First-principles data

Formula  Case  Theory  Remark  Result
amorphous oxide of In and Ga in the atomic ratio 1:5  O atom (bonded to 4 Ga at 1.89 to 2.27 Å), quenched sample no. 5, free of defects  DFT (r2SCAN)  such values missed their lab check; a learned potential made the glass; the sign means little, as η is near 1  quadrupole coupling C_Q of ¹⁷O 3.49 MHz; field-gradient asymmetry η 0.98
amorphous oxide of In and Ga in the atomic ratio 1:2  O atom (bonded to 1 In and 2 Ga; 2.77 Å from the defect) at an O vacancy (charge +2; the missing O was bonded to 1 In and 3 Ga; nearest metals Ga at 1.8 Å, Ga at 2.3 Å, In at 2.8 Å, Ga at 3.2 Å and Ga at 3.5 Å)  HSE06 on r²SCAN geometries  such values missed their lab check; a learned potential made the glass  quadrupole coupling C_Q of ¹⁷O 6.12 MHz
a-InGaZnO (In:Ga:Zn = 3:2:1)  O atom (bonded to 1 In, 1 Ga and 2 Zn; 3.10 Å from the defect) at interstitial H (charge +1; as a hydroxyl; nearest metals Ga at 2.2 Å, Ga at 2.4 Å, Zn at 2.5 Å, In at 3.0 Å and In at 3.0 Å)  LAK on r²SCAN geometries  such values missed their lab check; a learned potential made the glass  quadrupole coupling C_Q of ¹⁷O -4.30 MHz
amorphous oxide of Ga and Zn in the atomic ratio 1:2  O atom (bonded to 1 Ga and 2 Zn at 1.83 to 1.95 Å), quenched sample no. 5, free of defects  DFT (r2SCAN)  such values missed their lab check; a learned potential made the glass  quadrupole coupling C_Q of ¹⁷O 4.39 MHz; field-gradient asymmetry η 0.69